DFT results

Ba2 O8 Sn3 (No. 12), hole trapped by its own lattice distortion
functional: r2SCAN meta-GGA
polaron stabilization energy: 0.63 eV
energy level above the valence band maximum: 1.85 eV
structural distortion energy ΔE$_{dist}$: 1.22 eV

wurtzite MgTe (No. 186), (11$\bar{2}$0) facet, MgTe termination above MgTe, from the bulk band edges
functional: r2SCAN+rVV10
conduction band minimum below the vacuum level: 3.0 eV

Si2N2O (Cmc21), Al on Si's site next to O on N's site
functional: HSE06 hybrid DFT
remark: the host may rearrange around Al_Si–O_N(-2)
metastable charge-state transition level (-/2-) referenced to the VBM: 4.92 eV
metastable charge-state transition level (-/2-) under the CBM: 1.69 eV

Al1 C3 Ta4 (No. 194), (10$\bar{1}$0) facet, Ta$_2$AlC$_2$ termination above Ta$_4$C$_2$
functional: r2SCAN meta-GGA
average surface stress (f$_{xx}$ + f$_{yy}$)/2 (positive in tension): 1.5 N/m

Ge(SeO3)2 (Pa-3), interstitial H
functional: r2SCAN with HSE06 band edges
zero-phonon energy for hole capture at a centre of charge 0: 3.37 eV
reorganization energy for hole capture by the q = 0 defect: 1.67 eV
mean phonon energy of the q → q + 1 hole-capture transition with q = 0: 56 meV
classical nonradiative hole-trapping barrier (defect charge 0 before capture): 0.43 eV
PL peak position for radiative hole capture by the 0 charge state: 1.70 eV
emission FWHM at 300 K for hole capture in charge state 0: 0.81 eV

As2 Si1 Te4 (No. 166), (0001) facet, Te termination above As
functional: r2SCAN+rVV10
E$_{surf}$: 0.2 J/m^2

Sn3 Zr5 (No. 193), (0001) facet, a half layer of Zr termination above Zr$_3$Sn$_3$
functional: r2SCAN meta-GGA
Zr surface-atom displacement along the outward normal, referenced to the slab center: -0.13 Å

Bi1 Hg1 Sb1 (No. 107)
functional: r2SCAN+rVV10
shortest Bi–Sb bond length: 3.01 Å
smallest mercury–mercury separation d$_{min}$: 3.16 Å

Ag1 Al1 Hg2 S4 (No. 121), aluminum-site nickel
functional: HSE06 hybrid DFT
charge-state transition level (0/-) referenced to the VBM: 0.54 eV
charge-state transition level (0/-) under the CBM: 1.03 eV

S3 Ta1 (No. 12)
functional: r2SCAN+rVV10
DOS at E$_F$ with SOC: 0.10 per eV per atom
cohesive energy including spin-orbit coupling: 5.22 eV atom⁻¹

alpha-AgSbS$_2$ (No. 15), silver-site europium, site 4e at 0 0.49 0.25
functional: HSE06 hybrid DFT
remark: further charges may be stable
charge-state transition level (+/0) referenced to the VBM: 1.78 eV
charge-state transition level (+/0) under the CBM: 0.34 eV

stannite Cu2CdSiTe4 (I-42m), F on Te's site, in the growth that favours it most
functional: r2SCAN+rVV10 with HSE06 band edges
formation energy for E$_F$ in the middle of the band gap: 2.16 eV

m-ZrO$_2$, complex of oxygen-site chlorine and zirconium-site yttrium
functional: HSE06 hybrid DFT
remark: the host may rearrange around Cl_O–Y_Zr(+2)
metastable charge-state transition level (3+/2+) referenced to the VBM: 0.17 eV
metastable charge-state transition level (3+/2+) under the CBM: 5.03 eV
metastable charge-state transition level (2+/+) referenced to the VBM: 0.90 eV
metastable charge-state transition level (2+/+) under the CBM: 4.30 eV

Y6Ni20P13 (P-6), (21-30) surface, ending in Y over Ni, Y and P
functional: r2SCAN meta-GGA
work function: 3.2 eV

H2 P1 Se2 Tl1 (No. 12)
functional: r2SCAN+rVV10
E$_{exfol}$: 18.2 meV/Å^2
per-atom exfoliation energy: 71 meV per atom
exfoliation energy E$_{exf}$ with the layer frozen at its bulk geometry: 22.6 meV/Å^2
IE (monolayer): 5.59 eV

Fe2 O5 Sr3 (No. 71), (1 0 1) facet, a half layer of Sr termination above Sr and O
functional: r2SCAN+U
E$_{surf}$: 1.2 J/m^2

Ca0.631Sr0.369O (Fm-3m), random alloy
functional: r2SCAN meta-GGA
E$_{form}$: -3.1 eV atom⁻¹

HgSTe (88.1% Te) (No. 154), random-alloy phase
functional: r2SCAN+rVV10
V/N: 30 Å^3/atom

Al1 N1, complex of aluminum-site hafnium and aluminum-site zirconium
functional: HSE06 hybrid DFT
E$_b$ (E$_F$ at the VBM, positive means attraction): -0.55 eV
E$_b$ (E$_F$ at midgap, positive means attraction): -0.55 eV
E$_b$ (E$_F$ at the CBM, positive means attraction): 1.42 eV
E$_b$ (neutral pair from neutral constituents, positive means attraction): 1.25 eV

Hf1 S2 (No. 227), hafnium-site vacancy
functional: HSE06 hybrid DFT
charge-state transition level (2+/0) referenced to the VBM: 0.60 eV
charge-state transition level (2+/0) under the CBM: 0.83 eV
charge-state transition level (0/2-) referenced to the VBM: 1.07 eV
charge-state transition level (0/2-) under the CBM: 0.37 eV
charge-state transition level (2-/4-) referenced to the VBM: 1.21 eV
charge-state transition level (2-/4-) under the CBM: 0.22 eV

Ge1 O8 Sn3 (No. 71), native germanium interstitial
functional: HSE06 hybrid DFT
remark: further charges may be stable
charge-state transition level (4+/2+) referenced to the VBM: 1.75 eV
charge-state transition level (4+/2+) under the CBM: 1.14 eV
charge-state transition level (2+/+) referenced to the VBM: 2.81 eV
charge-state transition level (2+/+) under the CBM: 0.08 eV
charge-state transition level (+/0) referenced to the VBM: 2.87 eV
charge-state transition level (+/0) under the CBM: 0.02 eV

Ca4 N4 Si1 (No. 14), calcium-site chromium, site 4e at 0.05 0.08 0.38
functional: r2SCAN with HSE06 band edges
remark: further charges may be stable
charge-state transition level (+/0) referenced to the VBM: 1.49 eV
charge-state transition level (+/0) under the CBM: 0.97 eV

BaAgTeF (P4/nmm), Ag on Ba's site
functional: HSE06 hybrid DFT
charge-state transition level (0/-) referenced to the VBM: 0.07 eV
charge-state transition level (0/-) under the CBM: 2.45 eV

post-titanite CaGe$_2$O$_5$, oxygen-site fluorine, site 4f at 0 0.5 0.29, in the growth that favours it most
functional: r2SCAN with HSE06 band edges
remark: further charges may be stable
formation energy at the VBM for charge state +1: -2.53 eV
formation energy at the VBM for charge state -1: 7.24 eV